First-principles data

We ran DFT (PBEsol) on the band of the bend of CH bonded to two C and Hf (mixed with the C-C stretch of CH bonded to two C and Hf; the 3rd highest in wavenumber of 6 such; one mode per cell) at the reacting site after the step HfCp(NMe2)3 → Hf(C5H5)(NMe2)2* + NMe2* on p(2×2) asymmetric-dimer phase of bare Si(100) (1.2 nm² per periodic cell) (remark: not checked against measurements; the product may have lower forms) and found that its infrared intensity (per cell, field normal to the surface) is 0.1 km/mol.
We ran r2SCAN with half a core hole on an O atom (neighbours Zn at 2.04 Å (which has 4 O), Zn at 2.09 Å (4 O), In at 2.11 Å (5 O), In at 2.15 Å (6 O)) in amorphous In-Zn-O with In:Zn = 1:2 (quenched structure 3, no defects, broadening of 1 eV, energy axis shifted so the ZnO peak matches experiment) (remark: such values missed their lab check; a learned potential made the glass) and found that its onset of the O K-edge absorption (where the cross-section reaches 0.25 Mb) is 531.40 eV, its centroid of the O K-edge absorption (over 528 to 548 eV) is 538.52 eV, its peak energy of the O K-edge absorption (1st of 3 peaks) is 534.6 eV, its peak energy of the O K-edge absorption (2nd of 3 peaks) is 538.2 eV and its peak energy of the O K-edge absorption (3rd of 3 peaks) is 540.5 eV.
When an O atom (neighbours Ga at 1.95 Å (which has 5 O), Ga at 2.11 Å (4 O), In at 2.18 Å (4 O), In at 2.32 Å (6 O); 2.69 Å from the defect) at an O vacancy with one H 3.1 Å away (charge 0; as H on metal; the missing O was bonded to 1 In and 2 Ga; the metals nearest to the vacant site are Ga at 1.9 Å, Ga at 2.2 Å, In at 2.2 Å, Ga at 2.6 Å and Ga at 3.5 Å) in amorphous In-Ga-O with In:Ga = 1:1 is calculated with HSE06 on r2SCAN geometries (remark: not checked against measurements; a learned potential made the glass; it may ionize in a larger cell; this form is never the stable one in HSE06), the isotropic ¹⁷O hyperfine coupling is -129 MHz, the principal ¹⁷O hyperfine value (smallest in size) is -111 MHz, the principal ¹⁷O hyperfine value (middle in size) is -112 MHz and the principal ¹⁷O hyperfine value (largest in size) is -164 MHz.
When the band of the C-C stretch of CH bonded to two C and Ru (mixed with the skeletal bend at Ru bonded to two C and 9 Ru; bend of CH bonded to two C and Ru; the 3rd highest in wavenumber of 4 such; one mode per cell) at the reacting site after the step C5H5* → C5H4* + H* (earlier: Cp is adsorbed alone) on pristine Ru(0001) (1.0 nm² per periodic cell) is calculated with rev-vdW-DF2 (remark: not checked against measurements; the product may have lower forms), the infrared intensity (per cell, field normal to the surface) is 0.6 km/mol.